Compound & Symmetry & Case & Theory & Result & experiment \\
\hline
CrZn7 & Fm-3m & - & r2SCAN & net moment 0.00 μB per atom & - \\
ScCuZnP2 & P3m1 & temperature: 300 & Boltzmann equation in the hybrid HSE06 & mean lattice thermal conductivity at 300 K by the Boltzmann equation in HSE06 4.24 W/(m K); lattice thermal conductivity in its worst direction at 300 K by the Boltzmann equation in HSE06 3.06 W/(m K); ratio of the best direction's lattice thermal conductivity to the worst's at 300 K by the Boltzmann equation in HSE06 1.58; mean width of the phonons, as a share of their frequency, at 300 K by the Boltzmann equation in HSE06 2.26 %; share of the lattice thermal conductivity that is tunnelling between modes at 300 K by the Boltzmann equation in HSE06 3.12 % & - \\
Bi2Mg6Al3SbTe6 & P31m & - & r2SCAN+rVV10 & shear modulus 17 GPa; Young's modulus 44 GPa & - \\
TlPN2 & I-42d & - & r2SCAN & energy of formation -0.17 eV per atom & - \\
LuCuZnAs2 & P3m1 & temperature: 900, bands: hse06, carriers: electrons, doping: 19 & strained cells' levels (r2SCAN, without spin-orbit coupling) & electrons' deformation potential 2.3 eV & - \\
Tl2SiTe4 & P21/c & - & r2SCAN+rVV10 & net moment 0.00 μB per atom & - \\
LuBeF5 & Pnma & - & PBE0, of the electrons alone, at long wavelengths & birefringence 0.027; refractive index 1.434 & - \\
BaPdF4 & P42/mmc & - & r2SCAN+rVV10 & density 4.46 g/cm³; energy above competing phases 64 meV/atom; cohesive energy 4.45 eV/atom & BaPdF4 (KBrF4 type, I4/mcm): density 5.17 g/cm³ (pycnometry) \\
Sc3Se4(310) & Pm-3m & - & r2SCAN+rVV10 & surface energy 0.81 J/m² & - \\
In2TeS5 & Pnma & - & HSE06 & calculated band gap 1.11 eV & - \\
AgAu4I4Cl & I212121 & - & HSEsol & volume 36.9 Å³ per atom & - \\
MgBe3Se4 & P-43m & - & HSE06 & calculated least direct gap 3.63 eV; calculated band gap with spin-orbit coupling 3.48 eV & - \\
Bi4As2S3 & P-3m1 & - & HSE06+D3 & calculated least direct gap 0.95 eV; calculated band gap with spin-orbit coupling 0.00 eV; density 7.99 g/cm³; energy above competing phases 69 meV/atom & - \\
ZnHf2Zr3Ta2O16 & P1 & - & r2SCAN & volume 11.0 Å³ per atom & - \\
NaTlGa2Te3 & C2/m & - & DD-r2SCANH with spin-orbit coupling & excess of the least direct gap over the band gap by DD-r2SCANH 0.09 eV & - \\
GaSi2PO2N4 & I-42d & - & Boltzmann equation in r2SCAN & share of the lattice thermal conductivity that is tunnelling between modes at 300 K by the Boltzmann equation in r2SCAN 0.86 %; ratio of the best direction's lattice thermal conductivity to the worst's at 300 K by the Boltzmann equation in r2SCAN 1.11; lattice thermal conductivity in r2SCAN at 300 K in the worst direction 43.1 W/(m K); mean width of the phonons, as a share of their frequency, at 300 K by the Boltzmann equation in r2SCAN 0.40 %; mean lattice thermal conductivity at 300 K by the Boltzmann equation in r2SCAN 46.20 W/(m K) & - \\